crystal; symmetry; system; theory; remark; result
VMn7C; P4/mmm; double counting: fixed, bands: r2scan, kelvin: 600; r²SCAN+DMFT at 600 K with a fixed double counting, paramagnetic; -; "DMFT gap in the paramagnetic phase 0.0 eV; largest long-time local moment (z component, paramagnetic DMFT) 3.31 Bohr magnetons; largest instantaneous local magnetic moment along one axis from DMFT 3.54 Bohr magnetons"
Li4Tc2ON4(301) surface; Pmma; -; DFT (r2SCAN); may be polar; specific surface energy 1.48 J m-2
Ta3MoFe8; R3m; -; DFT (r2SCAN); -; "maximum local moment m_max 2.58 Bohr magnetons; spontaneous magnetization 1.33 T; magnitude of the spin polarisation P at the Fermi energy 24 %; energy of the lowest non-ferromagnetic order relative to the ferromagnetic state 10.9 meV per magnetic atom"
Ti4Co3Pd9; P-3m1; double counting: fixed, bands: pbesol, kelvin: 600; PBEsol+DMFT at 600 K with a fixed double counting, paramagnetic; -; "DMFT gap in the paramagnetic phase 0.0 eV; DFT+DMFT mass enhancement factor 1.88; Sommerfeld coefficient γ per formula unit from DMFT 72.3 mJ/(mol K²); largest long-time local moment (z component, paramagnetic DMFT) 0.70 Bohr magnetons; largest instantaneous local magnetic moment along one axis from DMFT 1.62 Bohr magnetons"